DFT results

Compound & Symmetry & Case & Functional & Remark & Formation energy [eV] \\
\hline
Cs₂K₂ZnSb₂ & R-3m & neutral vacancy on the Sb sublattice (V_Sb), 28-atom cell, chemical potentials of the pure elements & vdW-DF-C09 & doubtful: it includes the strain energy of another functional's geometry & 3.02 \\